Compound	Space group	Case	Theory	Bulk modulus [GPa]
Li2SiSe3	Cc, No. 9	-	DFT-PBEsol	30
ZrAg5	P4/mmm, No. 123	-	EAM (force field)	99
BaAuGa2	Cmcm, No. 63	-	DFT-HSE06	48
magnesium germanium nitride	Cm, No. 8	-	DFT-PBEsol	154
Ti4PbSiN2	P-6m2, No. 187	-	DFT-r2SCAN	158
PdAuSb2	P-3m1, No. 164	pressurized to 2 GPa	DFT-r2SCAN	111
RbZnInCl6	P312, No. 149	at the lattice parameters of CsZnInCl6	DFT-PBEsol	13
CaFeCoC2	I-4m2	-	DFT-r2SCAN	143
GaAlBAs2P	P1, No. 1	P1 configuration, 56% heteroatomic pairs	PET-OMat-S+D3(BJ) (machine-learned potential)	91
BaMgTe2	P4/mmm, No. 123	-	DFT-PBEsol	36
strontium pyroniobate	C2/m, No. 12	-	SevenNet-0 (machine-learned potential)	72
B4P3As	P3m1	-	GFN1-xTB (tight binding)	161